Crystal & System & Method & Remark & Result \\
\hline
reaction Zn(hfac)* → Zn* + hfac* on Ru(0001) & hfac: hexafluoroacetylacetonate & optB88-vdW//rev-vdW-DF2 & this method puts whole depositions too far uphill & reaction energy relative to isolated adsorbed species, without coadsorbate interactions -0.09 eV \\
bare Mo(110) & reaction SiMe3(NHSiMe3) → C6H18NSi2* + H* (by C-H scission; SiMe3(NHSiMe3) = hexamethyldisilazane), 1.12 nm² cell & r2SCAN+rVV10 & not checked against measurements & ΔE_rxn (separated reactants → adsorbed products, surface annealed) -2.24 eV \\